HI on MeCp-covered Rh(111) (MeCp coverage 1.9 nm⁻²) (simulation cell of 1.57 nm² in the surface plane) was studied in rev-vdW-DF2 (remark: a bond is so stretched that an adsorbate may be little more than its pieces; includes a transfer of charge that depends on the cell, and is probably overstated), where its d(H_ads–Rh_surf), shortest equals 1.68 Å.